Ag3Cu2 in P4/nmm, (101) surface, 8.4 Å film by DFT (PBEsol) -> calculated Eg 0.0 eV